DFT results

Boltzmann equation in r2SCAN+rVV10 predicts that cubic RhNbGe (F4̄3m, cubic) (temperature: 300, grain: 20) has an orientation-averaged phonon thermal conductivity at 300 K from r²SCAN Boltzmann transport calculations of 36.36 W/m-K, a lowest principal lattice thermal conductivity at 300 K from the phonon Boltzmann equation with r2SCAN force constants of 36.36 W/m-K, a κ_L anisotropy (max/min) at 300 K from the r²SCAN phonon BTE of 1.00, a mean relative phonon linewidth at 300 K (BTE, r2SCAN) of 0.24 %, an off-diagonal fraction κ_OD/κ_L at 300 K (BTE, r2SCAN) of 0.43 % and an average lattice thermal conductivity at 300 K for a grain size of 20 nm (r2SCAN+rVV10) of 9.21 W/m-K.

Boltzmann equation in r2SCAN+rVV10 predicts that tetragonal TaAuAg₂Te₄ (P4̄2m, tetragonal) (temperature: 300) has an orientation-averaged phonon thermal conductivity at 300 K from r²SCAN Boltzmann transport calculations of 2.21 W/m-K, a lowest principal lattice thermal conductivity at 300 K from the phonon Boltzmann equation with r2SCAN force constants of 1.99 W/m-K, a κ_L anisotropy (max/min) at 300 K from the r²SCAN phonon BTE of 1.34, a mean relative phonon linewidth at 300 K (BTE, r2SCAN) of 2.38 % and an off-diagonal fraction κ_OD/κ_L at 300 K (BTE, r2SCAN) of 1.82 %.